When Mo5Si3 [C2/c, No. 15] is calculated with r2SCAN+SOC, the DOS within ~0.4 eV of EF is 0.609 states/eV per atom.